Simulation summary

PET-OMAD-S (machine-learned potential) gives rhombohedral PbSnSe2 in R-3m, No. 166 a formation enthalpy of -0.5 eV atom⁻¹.
DFT (PBEsol) predicts that tetragonal CoNiSi4 in P4/mmm, No. 123 has a formation enthalpy of -0.6 eV atom⁻¹.
DFT (PBEsol) gives monoclinic Tl2Bi2TeSe3 in Cm, No. 8 a formation enthalpy of -0.4 eV atom⁻¹.
DFT (PBEsol) gives tetragonal ordered MoGe0.5Si1.5 in P4mm, No. 99 a formation enthalpy of -0.5 eV atom⁻¹.
r2SCAN meta-GGA gives WTaC2 in Imm2 a formation enthalpy of -0.3 eV atom⁻¹.
r²SCAN+SOC predicts that tetragonal HfZrTi2N4 in P4mm, No. 99 (remark: doubtful: it includes the strain energy of another functional's geometry) has a formation enthalpy of -1.9 eV atom⁻¹.
r2SCAN meta-GGA predicts that Ga3AlP4 in P-4m2 has a formation enthalpy of -0.6 eV atom⁻¹.
r2SCAN meta-GGA predicts that hexagonal Ni3Cu3Sn2 in P-6m2, No. 187 has a formation enthalpy of 0.0 eV atom⁻¹.
PET-OMat-S (machine-learned potential) gives D019 Ti3Sn a formation enthalpy of -0.3 eV atom⁻¹.
DFT-LDA gives tetragonal ordered Cd0.5Hg0.5Se in P-4m2, No. 115 a formation enthalpy of -0.3 eV atom⁻¹.
MACE-MPA-0 (machine-learned potential) predicts that SrB2 in P6/mmm has a formation enthalpy of 0.2 eV atom⁻¹.
r²SCAN+D3(BJ)-ATM gives hexagonal AgCu2Sn in P-6m2, No. 187 a formation enthalpy of 0.2 eV atom⁻¹.
DFT (PBEsol) gives trigonal CaSr2Bi2 in P-3m1, No. 164 a formation enthalpy of -0.9 eV atom⁻¹.
PET-OMAD-S (machine-learned potential) predicts that cubic ordered Ba0.25Sr0.75Cl2 in Pm-3m, No. 221 has a formation enthalpy of -2.6 eV atom⁻¹.
revPBE+D3(BJ) gives cubic ordered AlSb0.75As0.25 in P-43m, No. 215 (remark: doubtful: it includes the strain energy of another functional's geometry) a formation enthalpy of -0.1 eV atom⁻¹.
DFT (PBE) predicts that CsCl-type PdMg in Pm-3m has a formation enthalpy of -0.7 eV atom⁻¹.
MACE-MPA-0 (machine-learned potential) predicts that W3Mo in P42/mmc has a formation enthalpy of 0.1 eV atom⁻¹.
DFT (PBE) gives tetragonal WTiC2 in P-4m2, No. 115 a formation enthalpy of 0.0 eV atom⁻¹.
PET-OMAD-S (machine-learned potential) gives tetragonal AlB2P2As in I-4m2, No. 119 a formation enthalpy of -0.2 eV atom⁻¹.
DFT-LDA gives rhombohedral LiAsCl6 in R-3, No. 148 a formation enthalpy of -1.2 eV atom⁻¹.
MACE-MPA-0 (machine-learned potential) gives TaAlN2 in P3m1 a formation enthalpy of -1.0 eV atom⁻¹.
DFT (PBEsol) predicts that ZrTaGe2 in R-3m has a formation enthalpy of -0.4 eV atom⁻¹.
DFT (PBEsol) gives tetragonal LaRhSi3 in I4mm, No. 107 a formation enthalpy of -0.9 eV atom⁻¹.
DFT-LDA gives hexagonal TiNbN2 in P-6m2, No. 187 a formation enthalpy of -1.7 eV atom⁻¹.
PET-OMAD-S (machine-learned potential) predicts that Al2PN in P-4m2 has a formation enthalpy of -0.8 eV atom⁻¹.
DFT (PBE) gives A15 V3Au in Pm-3n (remark: doubtful: it includes the strain energy of another functional's geometry) a formation enthalpy of -0.1 eV atom⁻¹.
PET-OMAD-S (machine-learned potential) predicts that cubic Sn3PbTe4 in Pm-3m, No. 221 has a formation enthalpy of -0.3 eV atom⁻¹.
DFT (PBE) gives orthorhombic IrCu in Pmmn, No. 59 (remark: doubtful: it includes the strain energy of another functional's geometry) a formation enthalpy of 0.1 eV atom⁻¹.
DFT (PBEsol) predicts that hexagonal KSnAs in P6_3mc, No. 186 has a formation enthalpy of -0.4 eV atom⁻¹.
r²SCAN+D3(BJ) predicts that cubic KLi2Sb in Fm-3m, No. 225 has a formation enthalpy of -0.7 eV atom⁻¹.
MACE-MPA-0 (machine-learned potential) predicts that rhombohedral ordered InP0.5As0.5 in R-3m, No. 166 has a formation enthalpy of 0.0 eV atom⁻¹.
PET-OMAD-S (machine-learned potential) predicts that tetragonal Zn3STe2 in I-4m2, No. 119 has a formation enthalpy of -0.5 eV atom⁻¹.